Formula	Space group	Functional	Computed Eg [eV]
Cs2Cu2Se4Ti	#132	HSEsol	2.17